DFT results

| Crystal | Symmetry | Case | Theory | Result |
|---|---|---|---|---|
| Cd8Te6SeS | F-43m | - | Stillinger-Weber (force field) | bulk elastic modulus 46 GPa |
| trigonal HfZr$_3$CN$_3$ | P3m1, #156 | B-for-C substitution, 1 out of 4 | DFT-r2SCAN | lattice parameter along the a axis 3.206 Å; c-axis lattice parameter 11.04 Å; average distance from the dopant site to its 6 nearest neighbors 2.326 Å; change in cell volume per atom 0.754 % |